Computed values

Within HSE06, W₄Mg₂CuBiO₁₆ in P2/c is found to have a volume of 12 Å³/atom.